Task: estimate the HSE06+D3 result for Ca$_{2}$Al$_{2}$S$_{5}$ [P-3m1].
Answer: ρ$_{calc}$ 2.415 g/cc, ⟨d$_{NN}$⟩ 2.398 Å, length of lattice vector a 3.825 Å, lattice parameter c 15.97 Å and mean first-shell distance ⟨R⟩ for the S site 2.520 Å

Q: What does DFT-HSE06 give for SrSc$_{2}$TiO$_{6}$ [P4/mmm]?
A: The ρ$_{calc}$ is 4.307 g/cc, the ⟨d$_{NN}$⟩ is 2.115 Å, the length of lattice vector a is 3.918 Å, the lattice parameter c is 8.071 Å and the mean Ti-site bond distance (CN = 12) is 2.597 Å.

Task: estimate the DFT-r2SCAN result for cubic double perovskite Sr$_{2}$CrNbO$_{6}$ (spins alternating (001) planes).
Answer: ρ$_{calc}$ 5.626 g/cc and ⟨d$_{NN}$⟩ 2.134 Å

Q: What does rev-vdW-DF2 give for MnSe$_{2}$ [P-3m1]?
A: The ρ$_{calc}$ is 5.919 g/cc, the ⟨d$_{NN}$⟩ is 2.460 Å, the length of lattice vector a is 3.482 Å, the lattice parameter c is 5.686 Å and the mean Se-site bond distance (CN = 3) is 2.460 Å.

Task: estimate the DFT-r2SCAN result for GaAl2Bi3 [P3m1].
Answer: ρ$_{calc}$ 6.457 g/cc, ⟨d$_{NN}$⟩ 2.752 Å, length of lattice vector a 4.500 Å, lattice parameter c 22.02 Å and mean Bi-site bond distance (CN = 4) 2.754 Å

Q: What does DFT-r2SCAN give for Mo$_{4}$Ru$_{2}$NiAl$_{9}$ [P4mm]?
A: The ρ$_{calc}$ is 6.362 g/cc, the ⟨d$_{NN}$⟩ is 2.570 Å, the length of lattice vector a is 4.516 Å, the lattice parameter c is 11.36 Å and the mean Mo-site bond distance (CN = 12) is 2.769 Å.

Task: estimate the DFT-PBEsol result for YbHg$_{2}$P$_{2}$ [P-3m1].
Answer: ρ$_{calc}$ 9.922 g/cc, length of lattice vector a 4.271 Å and mean Hg-site bond distance (CN = 4) 2.662 Å

Task: estimate the DFT-HSE06 result for ScGa$_{3}$N$_{4}$ [P-43m].
Answer: ρ$_{calc}$ 5.314 g/cc, ⟨d$_{NN}$⟩ 1.978 Å, length of lattice vector a 4.593 Å and mean Ga-site bond distance (CN = 4) 1.967 Å